Q: What does DFT (r2SCAN) give for the O-site N dopant in low-density a-InGaZnO$_{4}$ (4.75 g/cc) (3-fold O site, pre-defect bonds to In of 2.11/2.14/2.26 Å) (remark: a learned potential made the glass; not checked against measurements, and a related check on crystals missed; the RPA puts such levels lower in energy; one site in one model)?
A: The (+/-) CTL below the CBM is 0.67 eV.